Computed values

Within r2SCAN+SOC, La substituting for Sr in BaSrZnAl (R3m) (1 in 7) is found to have a density of states within about 0.4 eV of the Fermi level of 0.909 states/eV per atom.

Within r²SCAN, a substitutional Fe impurity at the Pd site (site 2 of 3) in Pd₅Pt (P6̄m2) (on 1 of 45 sublattice sites) is found to have a density of states within about 0.4 eV of the Fermi level of 1.420 states/eV per atom, a spin polarisation near the Fermi level of -32.01 %, a net spin moment of the cell of 23.48 μB and a largest spin moment on one atom of 3.644 μB.

A substitutional In impurity at the Ru site in Al₃Ru₂ (I4/mmm) (on 1 of 10 sublattice sites) was studied in revTPSS, where its density of states within about 0.4 eV of the Fermi level equals 0.293 states/eV per atom.

Sn₂Al₃CoLa₃ (P31m) was studied in PBEsol (remark: doubtful: the average over energy may be far from the value at the Fermi level itself, and can even change the other way), where its density of states within about 0.4 eV of the Fermi level equals 0.568 states/eV per atom.

A neutral N-on-Ga antisite in GaCuSrN (P4/nmm) (simulation box of 32 atoms) was studied in PBEsol, where its density of states within about 0.4 eV of the Fermi level equals 0.311 states/eV per atom.

InPd₅Se (P4/mmm) was studied in rev-vdW-DF2, where its density of states within about 0.4 eV of the Fermi level equals 0.430 states/eV per atom.

Within r2SCAN+D3(BJ), BiSnIn (F4̄3m) (remark: doubtful) is found to have a density of states within about 0.4 eV of the Fermi level of 0.290 states/eV per atom.

Mn substituting for Ru in TiVRuSn (F-43m) (1 in 8) was studied in r²SCAN, where its density of states within about 0.4 eV of the Fermi level equals 0.297 states/eV per atom, its spin polarisation near the Fermi level equals 40.35 %, its net spin moment of the cell equals 23 μB and its largest spin moment on one atom equals 2.361 μB.

Within PBEsol, a neutral La interstitial in LaPt3Al2 (Cmcm) (24-atom cell) is found to have a density of states within about 0.4 eV of the Fermi level of 0.451 states/eV per atom.

Within r²SCAN, a substitutional Ag impurity at the Cu site (site 1 of 3) in Cu₅Co₃Ru₂ (P6̄m2) (Ag doping level: 20%) is found to have a density of states within about 0.4 eV of the Fermi level of 0.673 states/eV per atom, a spin polarisation near the Fermi level of -8.44 %, a net spin moment of the cell of 5.182 μB and a largest spin moment on one atom of 1.871 μB.

Within r2SCAN+SOC, a substitutional B impurity at the C site in Hf₂MgC (R3m) (on 1 of 7 sublattice sites) is found to have a density of states within about 0.4 eV of the Fermi level of 0.602 states/eV per atom.

Pb substituting for Hf (site 1 of 2) in Hf2TaNb3N6 (P3m1) (1 in 8) was studied in r²SCAN (remark: doubtful: the average over energy may be far from the value at the Fermi level itself, and can even change the other way), where its density of states within about 0.4 eV of the Fermi level equals 0.274 states/eV per atom.